Calculated properties

SrO₄ (space group P2/m) / DFT (PBEsol) (remark: doubtful: a reported test of magnetic order or of stability may not show what is said of it) / average distance between Sr and its 10 nearest neighbours: 2.579 Å